According to r2SCAN meta-GGA, an O atom (bonded to 3 Ga; 3.51 Å from the defect) at interstitial H (charge -1; as a hydroxyl; nearest metals Ga at 2.3 Å, Ga at 2.8 Å, Ga at 2.8 Å, Ga at 2.8 Å and Ga at 3.2 Å) in amorphous In-Ga mixed oxide with a molar In-to-Ga ratio of 1:5 (remark: not checked against measurements; a learned potential made the glass; the structure isn't a minimum in HSE06; metals trap two of the electrons, and in HSE06 such forms are almost never as stable as charge +1; without the cell's charged background, about 0.2 eV higher per unit of positive charge; with the core hole its sign may differ) has an initial-state O 1s core-level binding energy shift relative to the O average in the defect-free film of 0.24 eV and an initial-state ΔBE(O 1s) vs. the same atom without the defect of 0.02 eV. According to HSE06 hybrid DFT, a S dopant on an O site neighboring a S dopant on an O site in monoclinic HfO$_2$ (charge +1, spin 1/2, on the O site with 3 Hf at a mean 2.08 Å and the O site with 3 Hf at a mean 2.08 Å, about C1 symmetry, nucleus: O with 4 Hf at 2.08 to 2.27 Å, 6.97 Å from the atom with the most spin) (remark: this charge is never the stable one) has a l = 1 component of the spin population in the atom's PAW sphere of 0.007 electrons.